DFT results

compound	symmetry	functional	result
InAlF4	C2/c	r2SCAN	elastic stiffness constant C11 76.1 GPa; elastic stiffness constant C12 27.8 GPa; elastic stiffness constant C13 37.3 GPa; elastic stiffness constant C22 79.6 GPa; elastic stiffness constant C23 28.8 GPa; elastic stiffness constant C33 71.5 GPa
SnCu3	P63/mmc	r2SCAN	elastic stiffness constant C11 161 GPa; elastic stiffness constant C12 94.5 GPa; elastic stiffness constant C13 100 GPa; elastic stiffness constant C33 211 GPa; elastic stiffness constant C44 57.2 GPa
CuPt3Sc4	R-3m	r2SCAN	elastic stiffness constant C11 202 GPa; elastic stiffness constant C12 106 GPa; elastic stiffness constant C13 99.7 GPa; elastic stiffness constant C33 204 GPa; elastic stiffness constant C44 42.4 GPa; elastic stiffness constant C14 -7.7 GPa
Cu2Y2P3	C2/m	r2SCAN	elastic stiffness constant C11 204 GPa; elastic stiffness constant C12 42.7 GPa; elastic stiffness constant C13 64.8 GPa; elastic stiffness constant C22 198 GPa; elastic stiffness constant C23 68.2 GPa; elastic stiffness constant C33 181 GPa
MnFeP2O8	Pmn21	r2SCAN+U	elastic stiffness constant C44 51.6 GPa; elastic stiffness constant C55 31.7 GPa; elastic stiffness constant C66 29.3 GPa
Sr(OH)Cl·4H2O	P-1	r2SCAN+rVV10	elastic stiffness constant C45 -0.5 GPa; elastic stiffness constant C46 -1.0 GPa; elastic stiffness constant C56 -0.5 GPa
Pt2Sc2O7	Fd-3m	r2SCAN	elastic stiffness constant C11 394 GPa; elastic stiffness constant C12 142 GPa; elastic stiffness constant C44 110 GPa
In2CaBa2P4	C2/m	r2SCAN+rVV10	elastic stiffness constant C11 78.3 GPa; elastic stiffness constant C12 27.2 GPa; elastic stiffness constant C13 23.9 GPa; elastic stiffness constant C22 110 GPa; elastic stiffness constant C23 29.2 GPa; elastic stiffness constant C33 94.0 GPa
Y2Ni3P4	P-4m2	r2SCAN	elastic stiffness constant C11 261 GPa; elastic stiffness constant C12 74.4 GPa; elastic stiffness constant C13 92.5 GPa; elastic stiffness constant C33 240 GPa; elastic stiffness constant C44 107 GPa; elastic stiffness constant C66 75.3 GPa
WZr2Ge2	P4/mbm	r2SCAN	elastic stiffness constant C11 267 GPa; elastic stiffness constant C12 164 GPa; elastic stiffness constant C13 106 GPa; elastic stiffness constant C33 253 GPa; elastic stiffness constant C44 127 GPa; elastic stiffness constant C66 106 GPa
C6H4Br2	P21/c	r2SCAN+rVV10	elastic stiffness constant C46 1.9 GPa
Mo5WNb6	Immm	r2SCAN	elastic stiffness constant C11 326 GPa; elastic stiffness constant C12 149 GPa; elastic stiffness constant C13 212 GPa; elastic stiffness constant C22 393 GPa; elastic stiffness constant C23 148 GPa; elastic stiffness constant C33 326 GPa